Simulation summary

* Sr4PSbI2 (No. 10): GGA-PBEsol (remark: doubtful) electron effective mass 0.37 m_e
* MgS2C2O6F6 (No. 148): rVV10 electron effective mass 1.02 m_e
* Li4SnPbS4Se2 (No. 8): TM electron effective mass 0.73 m_e
* BiSbSe3 (Pmn21), sheet, 3 layers: r²SCAN+D4 electron effective mass 0.25 m_e
* AgZnPO4 (No. 82): LMBJ electron effective mass 0.54 m_e
* Ag2Al2SSe3 (No. 5): r²SCAN electron effective mass 0.19 m_e
* Cd2Al8Sb2AsP5Se2 (No. 6): r²SCAN (remark: doubtful) electron effective mass 0.38 m_e
* AuAsO4 (No. 82): GGA-PBEsol electron effective mass 1.89 m_e
* InGaS2 (No. 12): LDA electron effective mass 0.16 m_e
* LaInZnTeSe2 (No. 6): mBJ electron effective mass 0.44 m_e
* ZrGe2O6 (No. 162): r²SCAN (remark: doubtful) electron effective mass 0.91 m_e
* Cu2ZnSiS3Te (No. 8): WC electron effective mass 0.17 m_e
* Rb2Li4Br5Cl (C2): r²SCAN electron effective mass 0.38 m_e
* Ba3SrCu2As2O2 (No. 6): SOGGA11 (remark: doubtful) electron effective mass 0.91 m_e
* Pb2FeTaO6 (I4/m): LDA+U+SOC (remark: not the ground state; doubtful) electron effective mass 0.90 m_e
* B-Nb2O5 (No. 15): GGA-PBEsol electron effective mass 1.22 m_e [expt.: Nb2O5 (phase not stated): electron mass 3 m_e (density-of-states)]
* B5PAs3Sb (R3m): r²SCAN+D3(BJ)-ATM electron effective mass 0.31 m_e
* MgZn2Hg2S3Se2 (No. 5): N12 electron effective mass 0.11 m_e
* CdBiS2Cl (No. 12): GGA-PBEsol electron effective mass 0.36 m_e
* Mg2AgInS4 (No. 8): AM05 electron effective mass 0.20 m_e
* Al4P2AsSb (P3m1): r²SCAN electron effective mass 0.38 m_e
* Rb2ZrCl4Br2 (No. 87): GAM (remark: doubtful) electron effective mass 2.38 m_e
* Sr3Ga2P4 (C2/c): r²SCAN electron effective mass 0.40 m_e
* Sn3GeS4Se4 (No. 16): LDA electron effective mass 0.38 m_e
* alpha-SnSe (No. 62), two-dimensional crystal, 3 layers: MS2 electron effective mass 0.17 m_e
* RbMgSbBr6 (P312): SOGGA electron effective mass 0.96 m_e
* Cs2AuCuSe2 (C2/m): r²SCAN electron effective mass 0.40 m_e
* Sr6Se2Te3S (Cm): r²SCAN (remark: doubtful) electron effective mass 0.38 m_e
* Be2HgZnTe4 (No. 156): GGA-PBEsol electron effective mass 0.11 m_e
* Sc2Se3 (R-3m): TASK electron effective mass 0.74 m_e
* Ra2GeO4 (No. 139): HISS electron effective mass 0.33 m_e
* MnC2O6 (No. 148), two-dimensional crystal, 2 layers: r²SCAN+rVV10 (remark: doubtful) electron effective mass 4.49 m_e